DFT results

When hydrogen interstitial defect in a-In-Si-O, In/Si = 5/1 (155-atom sample no. 6, Fermi level at the conduction band minimum, against ½H2) is calculated with r2SCAN (remark: a learned potential made the glass; not checked against measurements), the ΔEf of the most stable configuration among the sites, q = +1 is -1.59 eV and the defect formation energy at the lowest-energy site (q = -1, only the hydride counted for q = -1) is 0.88 eV.